{"compound": "one F atom on free-standing monolayer 1H-WS2 with two S vacancies, one in each face and as close as they can be", "method": "r²SCAN+rVV10", "remark": "r2SCAN+rVV10 missed the one such barrier measured; bonds of the sheet break open", "transition-state energy for permeation relative to the free atom [eV]": -1.13, "energy of the penetration transition state referenced to ½ F2 [eV]": -0.29, "transition-state energy for passing through, relative to an adatom on the pristine sheet [eV]": 0.18}
{"compound": "Sc adatom on a free-standing InSe monolayer containing a single top-layer Se vacancy", "method": "HSE06+rVV10 on r²SCAN+rVV10 geometries", "remark": "the same calculation in r2SCAN+rVV10 missed its lab check", "transition-state energy for penetration relative to the free atom [eV]": -2.63, "energy relative to an adatom on the pristine sheet at the transition state for passing through [eV]": 0.22}
{"compound": "single Mn adatom on freestanding graphene with a four-atom hole (one C and its three neighbours) passivated by one H per rim atom (6 rim atoms)", "method": "rev-vdW-DF2 on r²SCAN+rVV10 geometries", "remark": "the same calculation in r2SCAN+rVV10 missed its lab check", "transition-state energy for penetration relative to the free atom [eV]": -0.51, "energy relative to an adatom on the pristine sheet at the transition state for passing through [eV]": -0.31}
{"compound": "one N atom on free-standing graphene with a divacancy whose 4 rim atoms each carry one H", "method": "RPBE-D3(0) on r²SCAN+rVV10 geometries", "remark": "r2SCAN+rVV10 missed the one such barrier measured; partly strain, at r2SCAN+rVV10's lattice constant", "transition-state energy for permeation relative to the free atom [eV]": -0.23, "energy of the penetration transition state referenced to ½ N2 [eV]": 4.80, "transition-state energy for passing through, relative to an adatom on the pristine sheet [eV]": 0.42}
{"compound": "one Nb atom on free-standing monolayer 1T-SnS2 with two S vacancies, one in each face and as close as they can be", "method": "rev-vdW-DF2 on r²SCAN+rVV10 geometries", "remark": "the same calculation in r2SCAN+rVV10 missed its lab check", "transition-state energy for penetration relative to the free atom [eV]": -5.93, "energy relative to an adatom on the pristine sheet at the transition state for passing through [eV]": 0.20}
{"compound": "one Se atom on suspended graphene with a hexagonal hexavacancy whose 6 edge carbons are substituted with O", "method": "rev-vdW-DF2 on r²SCAN+rVV10 geometries", "remark": "r2SCAN+rVV10 missed the one such barrier measured; partly strain, at r2SCAN+rVV10's lattice constant", "transition-state energy for permeation relative to the free atom [eV]": 0.15}
{"compound": "Cs adatom on a free-standing 1T-ZrS2 monolayer containing a single top-layer S vacancy", "method": "RPBE on r²SCAN+rVV10 geometries", "remark": "the same calculation in r2SCAN+rVV10 missed its lab check", "transition-state energy for penetration relative to the free atom [eV]": 2.83, "energy relative to an adatom on the pristine sheet at the transition state for passing through [eV]": 5.50}
{"compound": "one N atom on free-standing monolayer h-BN with a divacancy", "method": "r²SCAN+rVV10", "remark": "not checked against measurements; roughly relaxed, and needn't be a minimum or a saddle", "energy with respect to the isolated atom, constrained at the neck of the widest channel [eV]": -5.26}
{"compound": "one Hf atom on free-standing monolayer h-BN with a 21.8° tilt boundary of pentagons and heptagons, with N-N bonds", "method": "HSE06+rVV10 on r²SCAN+rVV10 geometries", "remark": "the same calculation in r2SCAN+rVV10 missed its lab check; the highest hop lies on one face, not in the crossing", "transition-state energy for penetration relative to the free atom [eV]": -0.25, "energy relative to an adatom on the pristine sheet at the transition state for passing through [eV]": 0.52}
{"compound": "one C atom on free-standing graphene with a divacancy rebuilt as three pentagons and three heptagons", "method": "RPBE-D3(0) on r²SCAN+rVV10 geometries", "remark": "r2SCAN+rVV10 missed the one such barrier measured; bonds of the sheet break open; may not be converged; changing places with one of the sheet's atoms may be far easier; partly strain, at r2SCAN+rVV10's lattice constant", "transition-state energy for permeation relative to the free atom [eV]": -3.22, "transition-state energy for passing through, relative to an adatom on the pristine sheet [eV]": -2.09}
{"compound": "one N atom on free-standing monolayer 1H-WS2 with two S vacancies, one in each face and as close as they can be", "method": "r²SCAN+rVV10", "remark": "r2SCAN+rVV10 missed the one such barrier measured; bonds of the sheet break open", "transition-state energy for permeation relative to the free atom [eV]": -6.05, "energy of the penetration transition state referenced to ½ N2 [eV]": -1.27, "transition-state energy for passing through, relative to an adatom on the pristine sheet [eV]": -5.14}